DFT results

formula & symmetry & method & remark & result \\
\hline
LaSiGe & P6/mmm & MACE-MPA-0 (machine-learned potential) & - & elastic stiffness c44 53.37 GPa; VRH Poisson's ratio 0.359 \\
rhombohedral RbIF6 & R-3m, No. 166 & PET-MAD-S 1.6 (machine-learned potential) & - & elastic stiffness c44 6.25 GPa; VRH Poisson's ratio 0.254; v_L (polycrystal) 2.846 km s⁻¹; v_t (polycrystal) 1.634 km s⁻¹; θ_D from the mean sound velocity 208.1 K \\
GaAl3BAs5 & R3m & GFN1-xTB (tight binding) & - & elastic stiffness c44 24.26 GPa; VRH Poisson's ratio 0.330; hardness (Vickers, empirical estimate) 4.434 GPa; v_L (polycrystal) 5.153 km s⁻¹; v_t (polycrystal) 2.595 km s⁻¹; θ_D from the mean sound velocity 317.0 K \\
tetragonal GaAl6As7 & I-4m2, No. 119 & PET-OMat-S (machine-learned potential) & - & elastic stiffness c44 51.13 GPa; VRH Poisson's ratio 0.247; hardness (Vickers, empirical estimate) 6.029 GPa; v_L (polycrystal) 5.594 km s⁻¹; v_t (polycrystal) 3.240 km s⁻¹; θ_D from the mean sound velocity 373.4 K \\
tetragonal SnSi9 & I-4, No. 82 & PET-OMAD-S (machine-learned potential) & - & elastic stiffness c44 55.07 GPa; VRH Poisson's ratio 0.269; hardness (Vickers, empirical estimate) 6.660 GPa; v_L (polycrystal) 6.926 km s⁻¹; v_t (polycrystal) 3.891 km s⁻¹; θ_D from the mean sound velocity 465.9 K \\
tetragonal ZrMoN & P4/nmm, No. 129 & MACE-MPA-0 (machine-learned potential) & - & elastic stiffness c44 88.69 GPa; VRH Poisson's ratio 0.308; v_L (polycrystal) 7.180 km s⁻¹; v_t (polycrystal) 3.783 km s⁻¹; θ_D from the mean sound velocity 527.1 K \\
La2TiTe & R-3m & PET-OMat-S (machine-learned potential) & not the ground state & elastic stiffness c44 16.96 GPa; VRH Poisson's ratio 0.360; v_L (polycrystal) 3.147 km s⁻¹; v_t (polycrystal) 1.470 km s⁻¹; θ_D from the mean sound velocity 154.3 K \\
CsHg4P2As & P4/mmm & SG4 & - & elastic stiffness c44 6.99 GPa; VRH Poisson's ratio 0.356; v_L (polycrystal) 2.070 km s⁻¹; v_t (polycrystal) 0.979 km s⁻¹; θ_D from the mean sound velocity 110.6 K \\
cubic Cs2LaAgBr6 & Fm-3m, No. 225 & GGA-PBEsol & - & elastic stiffness c44 5.91 GPa; VRH Poisson's ratio 0.361; v_L (polycrystal) 2.776 km s⁻¹; v_t (polycrystal) 1.295 km s⁻¹; θ_D from the mean sound velocity 131.0 K \\
rhombohedral Al5As2Sb3 & R3m, No. 160 & PET-OMat-S (machine-learned potential) & - & elastic stiffness c44 28.01 GPa; VRH Poisson's ratio 0.261; hardness (Vickers, empirical estimate) 4.686 GPa; v_L (polycrystal) 4.945 km s⁻¹; v_t (polycrystal) 2.811 km s⁻¹; θ_D from the mean sound velocity 308.3 K \\
tetragonal Ag2CuIn & P4/mmm, No. 123 & PET-OMat-S (machine-learned potential) & - & elastic stiffness c44 30.63 GPa; VRH Poisson's ratio 0.383 \\
hexagonal ScGaAl & P-6m2, No. 187 & PET-OMAD-S (machine-learned potential) & - & elastic stiffness c44 75.11 GPa; VRH Poisson's ratio 0.217; v_L (polycrystal) 6.045 km s⁻¹; v_t (polycrystal) 3.633 km s⁻¹; θ_D from the mean sound velocity 462.2 K \\
tetragonal Zn2GeSiAs4 & I-42m, No. 121 & GGA-PBEsol & - & elastic stiffness c44 51.65 GPa; VRH Poisson's ratio 0.266; v_L (polycrystal) 4.955 km s⁻¹; v_t (polycrystal) 2.798 km s⁻¹; θ_D from the mean sound velocity 331.6 K \\
trigonal Zn2Ga2S5 & P-3m1, No. 164 & PET-OMAD-S+D3(BJ) (machine-learned potential) & - & elastic stiffness c44 17.93 GPa; VRH Poisson's ratio 0.287 \\
Cu2NiIn & P4/mmm & MACE-MPA-0 (machine-learned potential) & - & elastic stiffness c44 68.19 GPa; VRH Poisson's ratio 0.327; v_L (polycrystal) 4.478 km s⁻¹; v_t (polycrystal) 2.272 km s⁻¹; θ_D from the mean sound velocity 315.2 K \\
rhombohedral Mg2AsSbO6 & R-3, No. 148 & SevenNet-l3i5 (machine-learned potential) & - & elastic stiffness c44 42.45 GPa; VRH Poisson's ratio 0.288; v_L (polycrystal) 6.537 km s⁻¹; v_t (polycrystal) 3.567 km s⁻¹; θ_D from the mean sound velocity 514.2 K \\
Sr2MgZn & P4mm & PET-OMAD-S (machine-learned potential) & - & elastic stiffness c44 13.36 GPa; VRH Poisson's ratio 0.239; v_L (polycrystal) 3.322 km s⁻¹; v_t (polycrystal) 1.946 km s⁻¹; θ_D from the mean sound velocity 201.9 K \\
rhombohedral LiSbTe2 & R-3m, No. 166 & PET-OMat-S (machine-learned potential) & - & elastic stiffness c44 16.24 GPa; VRH Poisson's ratio 0.272; v_L (polycrystal) 3.213 km s⁻¹; v_t (polycrystal) 1.798 km s⁻¹; θ_D from the mean sound velocity 194.5 K \\
trigonal Ga3AlAs2Sb2 & P3m1, No. 156 & PET-OMat-S (machine-learned potential) & - & elastic stiffness c44 27.04 GPa; VRH Poisson's ratio 0.246; hardness (Vickers, empirical estimate) 4.784 GPa; v_L (polycrystal) 4.392 km s⁻¹; v_t (polycrystal) 2.548 km s⁻¹; θ_D from the mean sound velocity 281.4 K \\
tetragonal MgTi2Mo & P4/mmm, No. 123 & HISS & - & elastic stiffness c44 -3.99 GPa \\
tetragonal Hg3Zn4Te7 & I-4m2, No. 119 & PET-OMAD-S (machine-learned potential) & - & elastic stiffness c44 24.39 GPa; VRH Poisson's ratio 0.336; v_L (polycrystal) 3.154 km s⁻¹; v_t (polycrystal) 1.568 km s⁻¹; θ_D from the mean sound velocity 167.3 K \\
cubic MgZrRhIn & F-43m, No. 216 & LDA & - & elastic stiffness c44 52.47 GPa; VRH Poisson's ratio 0.387; v_L (polycrystal) 4.649 km s⁻¹; v_t (polycrystal) 1.994 km s⁻¹; θ_D from the mean sound velocity 257.1 K \\
Fe4Al3Si & P4/mmm & HISS & - & elastic stiffness c44 148.1 GPa; maximum site-projected spin moment 1.157 μB \\
cubic MgZnGe & F-43m, No. 216 & GGA-PBEsol & - & elastic stiffness c44 31.31 GPa; unscreened plasma energy averaged over polarisation directions 4.281 eV; direction-averaged ρλ 23.28 10⁻¹⁶ Ω m²; VRH Poisson's ratio 0.316; v_L (polycrystal) 4.464 km s⁻¹; v_t (polycrystal) 2.314 km s⁻¹ \\
tetragonal Rb2TeO4 & I4/mmm, No. 139 & SevenNet-l3i5 (machine-learned potential) & - & elastic stiffness c44 15.47 GPa; VRH Poisson's ratio 0.191; v_L (polycrystal) 3.972 km s⁻¹; v_t (polycrystal) 2.456 km s⁻¹; θ_D from the mean sound velocity 311.5 K \\
tetragonal MoIr2Cu & I4/mmm, No. 139 & MACE-MPA-0 (machine-learned potential) & - & elastic stiffness c44 148.3 GPa; VRH Poisson's ratio 0.307; v_L (polycrystal) 5.267 km s⁻¹; v_t (polycrystal) 2.781 km s⁻¹; θ_D from the mean sound velocity 383.9 K \\
tetragonal BaCaZn & P4/mmm, No. 123 & PET-MAD-S 1.6 (machine-learned potential) & - & elastic stiffness c44 13.32 GPa; VRH Poisson's ratio 0.212; v_L (polycrystal) 3.173 km s⁻¹; v_t (polycrystal) 1.919 km s⁻¹; θ_D from the mean sound velocity 190.6 K \\
NiAs-type MgSe & - & PET-OMAD-S (machine-learned potential) & - & elastic stiffness c44 28.85 GPa; VRH Poisson's ratio 0.273; v_L (polycrystal) 5.032 km s⁻¹; v_t (polycrystal) 2.813 km s⁻¹; θ_D from the mean sound velocity 341.7 K \\
Sr3Ag2Zn2P4 & P-3m1 & PET-OMat-S (machine-learned potential) & - & elastic stiffness c44 30.78 GPa; VRH Poisson's ratio 0.248; v_L (polycrystal) 4.632 km s⁻¹; v_t (polycrystal) 2.682 km s⁻¹; θ_D from the mean sound velocity 312.9 K \\
Hg3ZnSe4 & I-42m & GAM & - & elastic stiffness c44 21.46 GPa; VRH Poisson's ratio 0.317; v_L (polycrystal) 2.915 km s⁻¹; v_t (polycrystal) 1.509 km s⁻¹; θ_D from the mean sound velocity 160.8 K \\
rhombohedral NaScTe2 & R-3m, No. 166 & PET-OMat-S (machine-learned potential) & - & elastic stiffness c44 16.63 GPa; VRH Poisson's ratio 0.257; v_L (polycrystal) 3.526 km s⁻¹; v_t (polycrystal) 2.016 km s⁻¹; θ_D from the mean sound velocity 216.1 K \\
tetragonal CsMg4SbBi2 & P4/mmm, No. 123 & SevenNet-l3i5 (machine-learned potential) & - & elastic stiffness c44 4.53 GPa; VRH Poisson's ratio 0.319; v_L (polycrystal) 2.230 km s⁻¹; v_t (polycrystal) 1.150 km s⁻¹; θ_D from the mean sound velocity 119.2 K \\